DFT-HSE06 gives an Os_C center in carbon [Fd-3m, no. 227] (charge +1, spin 1/2, about D2d symmetry, nucleus: C with 4 C at 1.52 to 1.56 Å, 2.58 Å from the atom with the most spin, mean of 4 alike) an isotropic HFCC for ¹³C of 36.7 MHz, an anisotropic ¹³C HFC A_aniso (A∥ = A_iso + 2A_aniso) of 4.14 MHz, a site spin magnetisation (Voronoi-cell integration) of 0.031 electrons, an atomic s spin population ρs (PAW sphere) of 0.005 electrons and a PAW-sphere p spin population of the atom of 0.020 electrons.
r2SCAN on HSE06 geometries predicts that a Zn_Si center in β-carborundum (3C polytype, charge 0, spin 1, about C3v symmetry, nucleus: C with 3 Si at 1.84 Å and 1 Zn at 1.96 Å, 3.36 Å from the atom with the most spin) (remark: in a test radical the isotropic part was over 25% off the all-electron value) has an isotropic HFCC for ¹³C of -0.77 MHz and an anisotropic ¹³C HFC A_aniso (A∥ = A_iso + 2A_aniso) of -1.28 MHz.